Simulation summary

With DFT-r2SCAN, we obtain for a Pt substitutional on Ir in Ti₄IrAu (space group P4/mmm) (1 in 4) a density of states within about 0.4 eV of the Fermi energy of 0.567 states/eV per atom.
Calculations on the (010) surface of Cu₂GeS₃ (space group Imm2) (22.1 Å film) with DFT-HSE06 (remark: doubtful: it includes the strain energy of another functional's geometry) yield a surface energy of 0.3 J m-2.
Calculations on the (110) surface of HgSnBi₂ (space group Fm3̄m) (8.1 Å film) with WC (remark: doubtful: it includes the strain energy of another functional's geometry) yield a surface energy of 0.4 J m-2.
With DFT-PBEsol, we obtain for a Hf substitutional on Zr in Zr₆PtPd (space group Pm3̄) (1 in 24) a density of states within about 0.4 eV of the Fermi energy of 1.107 states/eV per atom.
Calculations on Cs₂WOBrCl₄ (space group I4mm) with AM05 (remark: doubtful: it includes the strain energy of another functional's geometry) yield a heat of formation of -1.8 eV/atom.
Calculations on ordered Mg₀.₅Hg₀.₅Te₀.₅Se₀.₅ (space group Pm) with PET-OMAD-S (machine-learned potential) yield a heat of formation of -0.6 eV/atom.
Calculations on a neutral Ir-site vacancy (site 1 of 2) in ZrTaIr₆ (space group P4/mmm) (32-atom cell, from the pure elements) with PET-OMAD-S (machine-learned potential) yield a defect formation enthalpy ΔH_f of 2.8 eV.
Calculations on Cr5Al (space group Cmmm) with BLYP (remark: doubtful) yield a density of states within about 0.2 eV of the Fermi energy of 0.388 states/eV per atom, a near-E_F spin polarization of 1.87 % and a max. atomic spin moment m_s of 1.824 μ_B.
With DFT-HSE06, we obtain for the (110) surface of Hf4CN3 (space group P4/mmm) (9.1 Å film) (remark: doubtful: it includes the strain energy of another functional's geometry) a surface energy of 1.6 J m-2.
With DFT-r2SCAN, we obtain for NbB (space group Fm-3m) a density of states within about 0.4 eV of the Fermi energy of 0.208 states/eV per atom.
With rVV10, we obtain for Bi₂SSeI₂ (space group Pm) (remark: without LO-TO splitting) a highest Γ-point phonon frequency of 227 1/cm.
Calculations on a N substitutional on B in LaMn₂BSi₂ (space group P4/mmm) (1 in 4) with DFT (LDA) (remark: doubtful: it includes the strain energy of another functional's geometry) yield a substitution energy E_sub of 1.4 eV.
With HSE06+D3(BJ), we obtain for a sheet of HfTiSnS6 (space group R3) (2 layers) (remark: doubtful: the cells may differ in a second way, such as a distortion that only some of them made, so their differences needn't come from the stated change) an ionization potential of 7.2 eV.
With DFT-r2SCAN, we obtain for Cs₂K₄IBr₅ (space group Cmmm) an average nearest-neighbor distance around I (CN = 6) of 3.556 angstrom.
Experiment gives undoped BaTiO3 (tetragonal, P4mm) a band gap of 3.2 eV (approximate). Calculations on a S substitutional on O (next to 1 Ti) in tetragonal BaTiO₃ (space group P4mm) (4.17% S) with GW (G0W0@r²SCAN) yield a theoretical widest band gap in the vicinity of the Fermi level of 3.332 eV and a theoretical HOMO-LUMO energy gap ΔE_HL of 3.332 eV.
With RS-DDH, we obtain for a neutral F-site vacancy in NaInTiF₆ (space group P312) (27-atom cell) a theoretical HOMO-LUMO energy gap ΔE_HL of 3.171 eV, a M_tot per cell of 1 μ_B and a max. atomic spin moment m_s of 0.740 μ_B.